DFT results

When As replacing Si next to a vacancy on the C sublattice in 4H-SiC (space group P6_3mc, No. 186) is calculated with DFT-HSE06, the (+3/+2) charge transition level above the VBM is 0.74 eV, the (+3/+2) charge transition level below the CBM is 2.40 eV, the (+2/+1) charge transition level above the VBM is 0.85 eV, the (+2/+1) charge transition level below the CBM is 2.29 eV, the (+1/0) charge transition level above the VBM is 2.04 eV and the (+1/0) charge transition level below the CBM is 1.10 eV.
When a vacancy on the O sublattice in La2 O4 Sr1 (space group Fd-3m, No. 227) is calculated with r2SCAN with HSE06 band edges (remark: further charges may be stable), the (+2/+1) charge transition level above the VBM is 2.81 eV, the (+2/+1) charge transition level below the CBM is 2.33 eV, the (+1/0) charge transition level above the VBM is 4.12 eV and the (+1/0) charge transition level below the CBM is 1.02 eV.
We ran r2SCAN+rVV10 on a (010)-oriented surface of PbC2O4·2H2O (space group Pnma, No. 62) (top layer 2 O, then CH2, from the bulk band edges) and found that its valence band maximum below the vacuum level is 7.02 eV.
When the (100) surface of MnPd2 (space group Pnma) (ending in Pd over MnPd) is calculated with DFT-r2SCAN, the outward relaxation of surface Pd atoms relative to the slab center is -0.07 Å.